At the DFT (PBEsol) level, Ni2Au3CuSn6 (P-31c) (at 12 GPa) shows a density of states within about 0.4 eV of the Fermi level of 0.344 states/eV per atom.

At the r2SCAN meta-GGA level, Al5 Ni2 Ru2 Si3 (No. 42) shows a density of states within about 0.4 eV of the Fermi level of 0.426 states/eV per atom.

At the rev-vdW-DF2 level, WHfS2Te2 (P-3m1) (-1% biaxial strain in the (0001) plane) shows a density of states within about 0.4 eV of the Fermi level of 0.428 states/eV per atom and a mean in-plane stress, positive in tension of -1.584 GPa.

According to optPBE-vdW, Cu1 Ni5 Sb2 (No. 166) (R-3m order with 50% unlike pairs) has a density of states within about 0.4 eV of the Fermi level of 0.843 states/eV per atom.

According to r2SCAN+rVV10, Cr1 Pd6 Rh1 (No. 123) (-3% biaxial strain in the (110) plane) (remark: doubtful) has a density of states within about 0.4 eV of the Fermi level of 1.311 states/eV per atom and a largest spin moment on one atom of 3.335 μB.

At the rev-vdW-DF2 level, 4Hc-tantalum diselenide (+2.25% shear strain between [11-20] and [0001]) shows a density of states within about 0.4 eV of the Fermi level of 0.677 states/eV per atom, an energy relative to the unstrained cell of 0.463 meV/atom and a shear stress of 0.294 GPa.

At the DFT-LDA level, Mo1 P2 V1 (No. 187) shows a density of states within about 0.4 eV of the Fermi level of 0.545 states/eV per atom.

According to DFT (PBEsol), Al2 Cu1 Ni1 Ru2 (No. 99) (at 5 GPa) has a density of states within about 0.4 eV of the Fermi level of 0.830 states/eV per atom.

At the rev-vdW-DF2 level, Nb3 S8 Ti1 (No. 164) (-3% biaxial strain in the (0001) plane, other dimensions held) shows a density of states within about 0.4 eV of the Fermi level of 0.447 states/eV per atom, an energy relative to the unstrained cell of 24.00 meV/atom and a mean in-plane stress, positive in tension of -6.749 GPa.

At the DFT (PBEsol) level, Co2 Cu3 Ni6 Ru4 (No. 12) (-2.25% uniaxial strain along [010]) shows a density of states within about 0.4 eV of the Fermi level of 1.195 states/eV per atom, a spin polarisation near the Fermi level of -13.12 %, a largest spin moment on one atom of 0.969 μB, an energy relative to the unstrained cell of 5.734 meV/atom and a uniaxial stress, positive in tension of -7.408 GPa.

According to HSE06 hybrid DFT, Ni1 Pd1 Zn10 (No. 44) (+2.25% uniaxial strain along [010], other dimensions held) has a density of states within about 0.4 eV of the Fermi level of 0.243 states/eV per atom, an energy relative to the unstrained cell of 3.862 meV/atom and a uniaxial stress, positive in tension of 3.813 GPa.

According to WC, Al3 V1 Zr2 (No. 166) (no spin) has a density of states within about 0.4 eV of the Fermi level of 0.908 states/eV per atom.

At the r2SCAN meta-GGA level, high-pressure cubic palladium(II) fluoride shows a density of states within about 0.4 eV of the Fermi level of 0.738 states/eV per atom.

According to TM, Pt3 S3 Se1 Te4 Ti1 (No. 8) (+1.6% biaxial strain in the (100) plane) has a density of states within about 0.4 eV of the Fermi level of 0.303 states/eV per atom.

At the DFT-LDA level, SbS (P-3m1) (on the lattice of BiS) shows a density of states within about 0.4 eV of the Fermi level of 0.151 states/eV per atom.

According to DFT (PBEsol), W2TiVO8 (Cmmm) (remark: not the ground state) has a density of states within about 0.4 eV of the Fermi level of 0.395 states/eV per atom, a spin polarisation near the Fermi level of 15.93 % and a largest spin moment on one atom of 1.210 μB.